Calculated properties

At the r²SCAN level, Ag1 Mg1 Sc1 (P-62m) shows a modulus of elasticity in shear of 19.8 GPa, an elastic modulus (E) of 54.1 GPa, a Poisson coefficient of 0.37, a theoretical density of 4.73 g/cm^3, a bulk modulus of 68.4 GPa and a universal anisotropy of 4.5.
At the r²SCAN level, Hf4MnIr2 (R-3m) shows a modulus of elasticity in shear of 71.9 GPa, an elastic modulus (E) of 190 GPa, a Poisson coefficient of 0.32, a theoretical density of 14.7 g/cm^3, a bulk modulus of 177 GPa and a universal anisotropy of 0.64.
According to r²SCAN, Ag6 Sn1 Sr2 (P-3m1) has a modulus of elasticity in shear of 8.7 GPa, an elastic modulus (E) of 24.9 GPa, a Poisson coefficient of 0.43, a theoretical density of 7.52 g/cm^3, a bulk modulus of 56.2 GPa and a universal anisotropy of 5.1.
According to r²SCAN, Al1 Ga1 Pt1 Sc1 (Amm2) has a modulus of elasticity in shear of 61.7 GPa, an elastic modulus (E) of 159 GPa, a Poisson coefficient of 0.29, a theoretical density of 8.20 g/cm^3, a bulk modulus of 125 GPa and a universal anisotropy of 0.72.
At the r²SCAN level, Cu8Au (I4/mmm) shows a modulus of elasticity in shear of 53.6 GPa, an elastic modulus (E) of 145 GPa, a Poisson coefficient of 0.35, a theoretical density of 10.7 g/cm^3, a bulk modulus of 163 GPa and a universal anisotropy of 1.3.
According to r²SCAN, Au2 Ga1 (P21/m) has a modulus of elasticity in shear of 22.2 GPa, an elastic modulus (E) of 62.3 GPa, a Poisson coefficient of 0.40, a theoretical density of 14 g/cm^3, a bulk modulus of 98.9 GPa and a universal anisotropy of 1.5.
At the r2SCAN+U level, Ba1 Mn3 O14 P4 (P21/c) shows a modulus of elasticity in shear of 41.5 GPa, an elastic modulus (E) of 107 GPa, a Poisson coefficient of 0.29, a theoretical density of 3.85 g/cm^3, a bulk modulus of 83.0 GPa and a universal anisotropy of 0.23.
At the r2SCAN+U level, Cs2KCrF6 (Fm-3m) shows a modulus of elasticity in shear of 20.6 GPa, an elastic modulus (E) of 52.8 GPa, a Poisson coefficient of 0.28, a theoretical density of 4.30 g/cm^3, a bulk modulus of 40.9 GPa and a universal anisotropy of 0.42.